Compound & Case & Theory & Remark & ⁷¹Ga quadrupole coupling constant (C_Q) [MHz] \\
\hline
Ga2O3 (amorphous) & Ga atom (bonded to 4 O; 2.46 Å from the defect) at an O vacancy holding two H (charge 0; as two H on metals; the missing O was bonded to 3 Ga; nearest metals Ga at 1.6 Å, Ga at 2.0 Å, Ga at 2.1 Å, Ga at 3.0 Å and Ga at 3.6 Å) & LAK on r2SCAN geometries & such values missed their lab check; a learned potential made the glass & -12.2 \\